Simulation summary

## the reaction Cu(dmap)2* → Cu(CH3N(CH3)CH2CH(CH2)O)(dmap)* + H* on Al-terminated θ-CuAl2(001) precovered with 15.9 Al per nm², 1.83 nm² cell, dmap: 1-dimethylamino-2-propoxide
harmonic transition-state theory on optB88-vdW//rev-vdW-DF2 results
remark: the same calculation in rev-vdW-DF2 missed its lab check on clean surfaces' barriers; an adsorbed state may be short-lived; the surface itself rearranges; only an estimate, as no saddle converged; may be too fast, as any rise to the separated fragments isn't counted
log₁₀ of the forward rate constant k_f (s⁻¹) at 200 °C: -11.3
log₁₀ of the forward rate constant k_f (s⁻¹) at 300 °C: -7.4
log₁₀ of the forward rate constant k_f (s⁻¹) at 400 °C: -4.6

## bond-breaking step that turns adsorbed CH₂NH into adsorbed CHNH plus hydrogen adatom on Al/Ir-terminated IrAl(110)
harmonic transition-state theory on optB88-vdW//rev-vdW-DF2 results
remark: the same calculation in rev-vdW-DF2 missed its lab check on barriers
log₁₀ of the forward rate constant k_f (s⁻¹) at 200 °C: 7.4
log₁₀ of the forward rate constant k_f (s⁻¹) at 300 °C: 8.4
log₁₀ of the forward rate constant k_f (s⁻¹) at 400 °C: 9.1
lg(k_rev/s⁻¹) at 300 °C, site-normalised, unit coverages: 4.6
log10 of the reaction probability per incident gas molecule at 300 °C: 0.0

## Nb,N-codoped polar orthorhombic Hf₀.₅Zr₀.₅O₂ (Pca2₁) with Nb on 6.25% of cation sites and N on 3.12% of anion sites, zero stress, single Hf₁₅Zr₁₅Nb₂O₆₂N₂ SQS, single domain, axis 1 ∥ long axis, axis 3 ∥ P (fluorite reference)
r²SCAN results
remark: not checked against measurements
piezoelectric modulus e33: -1.42 C/m²
piezoelectric modulus e31: -2.35 C/m²
piezoelectric modulus e32: -1.92 C/m²
piezoelectric modulus e15: -0.41 C/m²
piezoelectric modulus e24: 0.78 C/m²

## F on O's site in amorphous InGaZnO4 (cooled at 270 K/ps), at an O site originally bonded to Ga at 1.87 Å, Zn at 2.03 Å, Zn at 2.05 Å, In at 2.26 Å, Fermi level at the conduction band minimum, against ½F2 and ½O2
r²SCAN results
remark: a learned potential made the glass; not checked against measurements; one site in one model; in a larger cell the conduction band may take its electrons; includes a lasting rearrangement of the glass
defect formation energy, q = -1: 0.61 eV

## Pca2₁ ZrO₂ with 25% Ce on the cation sites, zero external stress, random alloy modelled by one Zr₂₄Ce₈O₆₄ SQS
GGA-PBEsol results
remark: the polar phase is strongly distorted
lattice constant a: 5.303 Å
lattice constant b: 5.161 Å
lattice constant c: 5.184 Å

## Al vacancy on Al-terminated L12 Al3Lu(110), most stable termination, unreconstructed
GGA-PBEsol results
remark: the same calculation in r2SCAN missed its lab check on pure metals' adatoms; this ideal face wouldn't be stable in equilibrium
E_m∥, migration barrier in the [001] direction: 0.66 eV
sum of formation and migration energies for diffusion along [001], stoichiometric composition at 300 °C: 1.05 eV
migration barrier along [001] relative to the lowest metastable state on the path: 0.66 eV

## amorphous Ta2O5 with 4.7 OH per nm², MoO2Cl2 adsorbed on a full inhibitor layer of butanethiol (bound by BuSH + OH* → C4H9S* + H2O; 3.1 per nm²), less one molecule per cell,, 1.27 nm² cell
transition-state theory on HSE06-D3(BJ)//r²SCAN+rVV10 results
remark: not checked against measurements; one patch of a glass that a learned potential made; the slab has a lower form; with estimated vibrations
molecular desorption activation energy from the local Arrhenius slope at 400 °C: 1.13 eV
log10 of the molecular desorption rate constant in s⁻¹ at 250 °C: 6.7
log10 of the molecular desorption rate constant in s⁻¹ at 400 °C: 9.1
log10 of the molecular desorption rate constant in s⁻¹ at 550 °C: 10.6

## acetic acid adsorbed on bare β-Si3N4(0001), coverage 0.67 × 10¹⁴ cm⁻², molecular state
r²SCAN+rVV10 results
remark: the surface is metastable, as it has a lower form; at best metastable, as a reacted form is lower in r2SCAN+rVV10
surface preparation energy (distortion to the adsorption geometry): 1.07 eV
adsorbate deformation energy: 2.48 eV
interaction term of the adsorption energy, with adsorbate and surface in their deformed geometries: -6.42 eV
nonlocal correlation contribution to the adsorption energy (dispersion): -0.33 eV

## isolated neutral Si–In diatomic system, lowest-energy electronic solution found, classical scattering integral over the repulsive part of the pair potential, energy as E_CM
scalar-relativistic r²SCAN results
remark: not checked against measurements
momentum-transfer cross section at 100 eV: 3.82 Å²
momentum-transfer cross section at 300 eV: 2.34 Å²
momentum-transfer cross section at 1000 eV: 1.21 Å²
momentum-transfer cross section at 3000 eV: 0.576 Å²

## clean TiN(100), C atom (bonded to H, O and C, and to Ti of the surface) of intact adsorbed benzaldehyde, adsorbate coverage of 0.86 per nm²
r²SCAN on r²SCAN+rVV10 geometries results
ground-state q_Bader(C): 0.50 e
final-state Bader charge of C, including the core-hole charge: -0.61 e
change in adsorbate Bader electron population from the ground state to the core-hole state (overestimates electron transfer): 0.64

## one Na atom on free-standing monolayer 1H-MoSe2 with O in place of one Se of the upper face, where it lands from above
r²SCAN+rVV10 results
remark: this method missed its lab check
z (mid-plane of the sheet = 0): 3.16 Å

## α-AlF3(01-12) at its fivefold site, reaction Al* + TMEDA(g) → Al(TMEDA)* (TMEDA = tetramethylethylenediamine) at a top Al atom (originally bonded to 5 F), 1.92 nm² cell
HSE06-D3(BJ)//r²SCAN+rVV10 results
remark: not checked against measurements
ligand uptake energy (negative = exothermic): -2.55 eV

## S atom loss from gas-phase WSF₂⁻ to give WF₂⁻
ωB97M-V//ωB97X-D3(BJ) results
remark: not checked against measurements; a ground state's spin is unsure
dissociation energy D_0: 5.87 eV

## a-InGaZnO (In:Ga:Zn = 2:1:2), In atom (bonded to 4 O at 2.02 to 2.12 Å), sample 2, generated by quenching, no defect introduced
r²SCAN results
remark: such values missed their lab check, which had only other elements; a learned potential made the glass; the sign means little, as η is near 1
C_Q (e²qQ/h) of ¹¹⁵In: -206 MHz
quadrupolar asymmetry parameter η_Q: 0.97

## clean Ru(0001) vs. amorphous SiO₂ with 4.1 OH/nm², initial uptake of tricarbonyl(trimethylenemethane)ruthenium after the inhibitor iodoethane (100 Pa; a full layer wherever it stays), precursor partial pressure 10 Pa
transition-state theory on r²SCAN+rVV10 (no better than guessing on published processes) results
remark: this method missed its lab check on sticking probabilities; first steps on ideal surfaces, not a film's selectivity; one patch of a glass that a learned potential made; the reference surface relaxed to a lower form; the slab has a lower form; this approach missed its lab check on selectivity; uptake on Ru(0001) is rough
log10 uptake rate on Ru(0001) minus log10 uptake rate on SiO₂ at 150 °C: -4.0

## cubic gallium arsenide, P replacing Ga, spin magnetic moments of 1 and 0 μB in charge states +1 and 0, respectively, metastable in charge state 0
HISS results
remark: the same atoms are lower as another defect; such values missed their lab check
vertical photoluminescence energy for electron capture at charge +1: 0.34 eV
vertical defect-to-conduction-band transition energy, initial charge 0: 0.64 eV
classical (Franck-Condon) emission energy for radiative hole capture at charge 0: 1.08 eV
vertical optical ionization energy, hole to the valence band, initial charge state +1: 1.37 eV

## otherwise H-terminated Si(001)-(2×1), reaction Si2H6(g) → SiH3* + SiH3* (dissociative adsorption; SiH3 goes to the Si atom and SiH3 to the C atom) at the two atoms of one dimer (bare Si and bare C), surface cell area 2.36 nm²
transition-state theory on HSE06-D3(BJ)//r²SCAN+rVV10 results
remark: r2SCAN+rVV10 missed its lab check on barriers
log10(rate/s⁻¹) per free site from the gas at 1 Torr, 400 °C: 3.1
log10(rate/s⁻¹) per free site from the gas at 1 Torr, 600 °C: 2.8
log10(rate/s⁻¹) per free site from the gas at 1 Torr, 800 °C: 2.6
log10(rate/s⁻¹) per free site from the gas at 1 Torr, 1000 °C: 2.5
log10 k (s⁻¹) for barrier crossing from the adsorbed state, 400 °C: 9.0
log10 k (s⁻¹) for barrier crossing from the adsorbed state, 600 °C: 9.6

## Mg-doped wurtzite ZnO with Mg on 50% of cation sites, (0001) film with ε_xx = ε_yy = +3% in the film plane, one Zn₂₄Mg₂₄O₄₈ SQS supercell, all dipoles reversed together via the layered hexagonal structure
r²SCAN results
half of the polarisation reversal 2P_s along the c-axis: 64.6 μC/cm2

## wurtzite gallium nitride, N self-interstitial, charge state +1, Cs symmetry
RPBE at r²SCAN's lattice results
length of the defect's N-N bond: 1.272 Å

## dissociation of adsorbed CCN into adsorbed C2 and N on Rh(211)
harmonic transition-state theory on RPBE//rev-vdW-DF2 results
log₁₀ of the forward rate constant k_f (s⁻¹) at 200 °C: -4.5
log₁₀ of the forward rate constant k_f (s⁻¹) at 300 °C: -1.5
log₁₀ of the forward rate constant k_f (s⁻¹) at 400 °C: 0.6
lg(k_rev/s⁻¹) at 300 °C, site-normalised, unit coverages: -5.7

## a free-standing (100) film of 6 cation layers cut from non-polar orthorhombic (Pbcn) Hf0.5Zr0.5O2, indexed on a 4.9 × 5.7 × 5.2 Å cell, Hf and Zr in alternate planes, bare
r²SCAN+rVV10 results
remark: not checked against measurements
average Bader charge per cation in cation layer 1 from each surface, both sides averaged: 2.56 e
average Bader charge per cation in cation layer 2 from each surface, both sides averaged: 2.68 e
average Bader charge per cation in cation layer 3 from each surface, both sides averaged: 2.68 e

## Pca2₁ Hf₀.₅Zr₀.₅O₂ with an uncompensated oxygen-vacancy concentration of 1.56% of the O sublattice, cell relaxed to zero stress, single Hf₁₆Zr₁₆O₆₃ SQS, all units switched together through Pbcm, oxygen penetrating the cation planes
HSE06 on r²SCAN+rVV10 geometries results
remark: not checked against measurements
energy barrier for polarization reversal: 173.0 meV per formula unit

## isolated neutral Li–Sb diatomic system, lowest potential curve found, separated-atom asymptote set to zero
scalar-relativistic MP2 results
remark: not checked against measurements
interaction energy at a separation of 0.8 Å: 83.45 eV
interaction energy at a separation of 0.9 Å: 53.05 eV
interaction energy at a separation of 1 Å: 34.69 eV
interaction energy at a separation of 1.1 Å: 23.36 eV
interaction energy at a separation of 1.2 Å: 16.17 eV
interaction energy at a separation of 1.3 Å: 11.44 eV

## reaction CH₂CN* → CH₂* + CN* on Ni-terminated δ-Ni₂Si(100) (axes b < a < c)
harmonic transition-state theory on rev-vdW-DF2 results
remark: this method missed its lab check on barriers
log₁₀ of the forward rate constant k_f (s⁻¹) at 200 °C: 1.8
log₁₀ of the forward rate constant k_f (s⁻¹) at 300 °C: 3.6
log₁₀ of the forward rate constant k_f (s⁻¹) at 400 °C: 4.9
lg(k_rev/s⁻¹) at 300 °C, site-normalised, unit coverages: 6.5